Computed values

When the reaction C4H7O2* + H* → nPrCOOH at a full inhibitor layer of butanoic acid (bound by nPrCOOH + OH* → C4H7O2* + H2O; 0.7 per nm²) on methylated amorphous SiO2 (a model of SiOCH), with 2.8 Si-CH3 and 1.4 OH per nm² (1.45 nm² cell) is calculated with optB88-vdW//r²SCAN+rVV10 (remark: r2SCAN+rVV10 missed its lab check on layers' densities and losses; one patch of a glass that a learned potential made; the products lie above the transition state; the saddle may be that of another motion; the slab may have a lower form), the activation barrier is 0.63 eV.